Computed values

wurtzite AlN (P6₃mc), substitutional iron impurity at the aluminum site, net spin 4 μB at charge +1 and 5 μB at charge 0 / HSE06 hybrid DFT / mass-weighted lattice relaxation ΔQ between the +1 and 0 charge states 0.92 amu^½ Å / maximum ionic displacement between the +1 and 0 charge states 0.10 Å
diamond cubic Si (Fd-3m), S on Si's site next to interstitial O, net spin 1 μB at charge +1 and 0 μB at charge 0, in a metastable form at charge 0 / HSE06 hybrid DFT / mass-weighted lattice relaxation ΔQ between the +1 and 0 charge states 0.73 amu^½ Å / maximum ionic displacement between the +1 and 0 charge states 0.07 Å
corundum (Al₂O₃), substitutional tin impurity at the aluminum site, net spin 0 μB at charge +1 and 1 μB at charge 0 / r2SCAN meta-GGA (remark: one charge is never the lowest (negative U)) / mass-weighted lattice relaxation ΔQ between the +1 and 0 charge states 2.55 amu^½ Å / maximum ionic displacement between the +1 and 0 charge states 0.19 Å
4H-SiC, pair made of a carbon-site vacancy and a substitutional boron impurity at the carbon site, on the quasi-cubic site of C and the quasi-cubic site of C, net spin 0 μB at charge +1 and 1 μB at charge 0 / r2SCAN meta-GGA / mass-weighted lattice relaxation ΔQ between the +1 and 0 charge states 1.69 amu^½ Å / maximum ionic displacement between the +1 and 0 charge states 0.15 Å
α-quartz SiO₂, pair made of hydrogen in an interstitial position and a silicon-site vacancy, net spin 1 μB at charge 0 and 0 μB at charge -1, in a metastable form at charge 0 and -1 / DD-r²SCAN / mass-weighted lattice relaxation ΔQ between the 0 and -1 charge states 3.10 amu^½ Å / maximum ionic displacement between the 0 and -1 charge states 0.41 Å
monoclinic InGaZnO₄ (P2/m), pair made of an indium-site vacancy and a substitutional magnesium impurity at the zinc site, with its cations ordered, on the In site with 6 O neighbours at a mean 2.19 Å, net spin 2 μB at charge -1 and 1 μB at charge -2 / DD-r²SCAN (remark: the same atoms are lower as another defect) / mass-weighted lattice relaxation ΔQ between the -1 and -2 charge states 3.05 amu^½ Å / maximum ionic displacement between the -1 and -2 charge states 0.19 Å
BN (F-43m), Fe on B's site, net spin 4 μB at charge +1 and 5 μB at charge 0, in a metastable form at charge +1 / DD-r²SCAN (remark: a lower electronic state was found) / mass-weighted lattice relaxation ΔQ between the +1 and 0 charge states 0.50 amu^½ Å / maximum ionic displacement between the +1 and 0 charge states 0.05 Å
In vacancy near the Al₂O₃/cation-terminated In₀.₅Ga₀.₅As(001) interface, 6.4 Å into the In0.5Ga0.5As from interface 2, the lower cation-terminated (001) face of In0.5Ga0.5As against Al2O3, at a site bonded to 4 As / HSE06 hybrid DFT (remark: one site in one model; the defect moves or rebonds away from this site; this method missed its lab check; includes rebonding) / 1D configuration coordinate offset ΔQ, charge states +3/+1 35.5 amu^½ Å
rutile SnO₂, substitutional bismuth impurity at the tin site, net spin 1 μB at charge 0 and 0 μB at charge -1 / HSE06 hybrid DFT / mass-weighted lattice relaxation ΔQ between the 0 and -1 charge states 1.29 amu^½ Å / maximum ionic displacement between the 0 and -1 charge states 0.09 Å
zinc-blende GaP (F-43m), vacancy of Ga, net spin 2 μB at charge -1 and 1 μB at charge -2 / HSE06 hybrid DFT / mass-weighted lattice relaxation ΔQ between the -1 and -2 charge states 2.63 amu^½ Å / maximum ionic displacement between the -1 and -2 charge states 0.22 Å
cubic Y₂O₃ (Ia3̄), substitutional zirconium impurity at the yttrium site, on the Y site with 6 O neighbours at a mean 2.28 Å, net spin 1 μB at charge 0 and 0 μB at charge -1, in a metastable form at charge -1 / r2SCAN meta-GGA / mass-weighted lattice relaxation ΔQ between the 0 and -1 charge states 2.56 amu^½ Å / maximum ionic displacement between the 0 and -1 charge states 0.12 Å
monoclinic HfO2 (P21/c), Sc on Hf's site next to interstitial Cu, net spin 1 μB at charge +1 and 0 μB at charge 0 / HSE06 hybrid DFT / mass-weighted lattice relaxation ΔQ between the +1 and 0 charge states 5.49 amu^½ Å / maximum ionic displacement between the +1 and 0 charge states 0.58 Å